Computed values

According to r2SCAN+rVV10, orthorhombic BPS4 [I222] has an E_f of -0.35 eV per atom.
At the DFT-r2SCAN level, a random alloy of Ga1.917Ag0.083O3 [C2/m] shows an E_f of -1.99 eV per atom.
According to DFT-r2SCAN, a random alloy of Bi2O1.875S1.125 [P21/c] (remark: The cell didn't keep the structure that is given, since its atoms moved up to 2.2 Å from their sites, so its values are those of a distorted form) has an E_f of -0.89 eV per atom.
According to DFT-r2SCAN, α-AgGaO2 [R-3m] has an E_f of -1.42 eV per atom.
At the r2SCAN+rVV10 level, monoclinic UIn2I4Cl2 [C2/m] shows an E_f of -1.11 eV per atom.
At the DFT-r2SCAN level, a chemically disordered alloy of NbxTa1−xB2 (x = 0.25) [P6/mmm] shows an E_f of -0.70 eV per atom.
According to DFT-r2SCAN, a random alloy of Ga1.25B0.75Se3 [Cc] has an E_f of -0.45 eV per atom.
According to DFT-r2SCAN, a chemically disordered alloy of Zr5Si1.5Pt1.5 [P63/mcm] has an E_f of -0.85 eV per atom.
According to r2SCAN+rVV10, a chemically disordered alloy of HgxZn1−xTe (x = 0.629) [F-43m] has an E_f of -0.29 eV per atom.
At the DFT-r2SCAN level, Ta3VO8 [Cm] shows an E_f of -2.86 eV per atom.
At the DFT-r2SCAN level, a random alloy of Ga0.733As0.267P [F-43m] (remark: The cell didn't keep the structure that is given, since its atoms moved up to 0.9 Å from their sites and it was strained by 7%, so its values are those of a distorted form) shows an E_f of -0.22 eV per atom.
At the DFT-r2SCAN level, a chemically disordered alloy of YxMg1−xB2 (x = 0.25) [P6/mmm] shows an E_f of -0.28 eV per atom.
At the DFT-r2SCAN level, BaLu2O4 [Pnma] shows an E_f of -3.58 eV per atom.
At the DFT-r2SCAN level, a chemically disordered alloy of VxTi1−xB2 (x = 0.25) [P6/mmm] shows an E_f of -1.02 eV per atom.
At the DFT-r2SCAN level, Sc6SiS5 [C2/m] shows an E_f of -1.92 eV per atom.
According to r2SCAN+rVV10, rhombohedral ScBi3S6 [R-3] has an E_f of -0.83 eV per atom.
At the DFT-r2SCAN level, scheelite-type YVO4 [I41/a] shows an E_f of -3.27 eV per atom.
At the r2SCAN+rVV10 level, a chemically disordered alloy of TixZr1−xS3 (x = 0.5) [P21/m] shows an E_f of -1.29 eV per atom.
According to DFT-r2SCAN, a random alloy of BP0.492As0.508 [F-43m] has an E_f of -0.28 eV per atom.
At the DFT-r2SCAN level, rocksaline MoMgN2 shows an E_f of -1.07 eV per atom.
At the DFT-r2SCAN level, a chemically disordered alloy of MgxTb1−xS (x = 0.733) [Fm-3m] shows an E_f of -1.75 eV per atom.
At the r2SCAN+U level, triclinic MnBaP2O7 [P-1] shows an E_f of -2.80 eV per atom.
According to DFT-r2SCAN, a chemically disordered alloy of ScxMg1−xS (x = 0.233) [Fm-3m] has an E_f of -1.72 eV per atom.
At the r2SCAN+rVV10 level, a chemically disordered alloy of PtxPo1−xS2 (x = 0.629) [P-3m1] shows an E_f of -0.24 eV per atom.